Calculated properties

The (010) surface of W4Mo4Cr [Fmmm] (9.3 Å film) was studied in SG4, where its work function equals 4.2 eV.
Within DFT-r2SCAN, CuKRbAs [P21/m, monoclinic] is found to have a lattice constant a of 6.126 Å, a lattice constant b of 5.945 Å and a lattice constant c of 6.751 Å.
the GaIn3PAs3 (11-20) surface [P3m1, trigonal] (slab thickness = 6.3 Å) was studied in r2SCAN+D4, where its surface energy equals 0.7 J/m2.
Within OFR2, a Bi-on-Mn substitution (12-fold site) in Mn4N [Pm-3m, cubic] (dopant: Bi, 6.25%) (remark: doubtful) is found to have a density of states within about 0.4 eV of the Fermi level of 0.828 states/eV per atom, a spin polarisation near the Fermi level of 18.29 %, a net spin moment of the cell of 1.798 μB and a largest spin moment on one atom of 3.180 μB.
A neutral vacancy on the Cu sublattice in Cu2MgSbS4 [I-42m, tetragonal] (32-site supercell) was studied in DFT-HSE06, where its density of states within about 0.4 eV of the Fermi level equals 0.260 states/eV per atom.
Within DD-r2SCANH, a neutral vacancy on the Ti sublattice (site 2 of 2) in Ti2HfSiO8 [P2, monoclinic] (24-site supercell) is found to have a calculated gap between filled and empty levels of 2.286 eV, a net spin moment of the cell of 4 μB and a largest spin moment on one atom of 0.743 μB.
the Co4HfAs2 (100) surface [P42/mnm, tetragonal] (slab thickness = 7.0 Å) was studied in PET-OMat-S (machine-learned potential), where its surface energy equals 1.7 J/m2.
Within v2-sregTM, a (0001) film of Zr3In (about 10 Å thick, with Sn for the outermost In) is found to have a density of states within about 0.2 eV of the Fermi level of 1.282 states/eV per atom.